First-principles data

At the RPBE on r2SCAN geometries level, one impact of a neutral 50 eV Ar atom on Si(100)-(2×1), with one Br on each dimer atom (incident at 30° from the normal, on a line that passes 1.79 Å from Br 2.1 Å above the top and 1.40 Å from Si at the top, slab at 0 K, at the moment of the greatest force on the projectile) (remark: not checked against measurements; one trajectory, not a mean) shows a potential energy with respect to the substrate at rest and the projectile at infinite separation of 25.57 eV.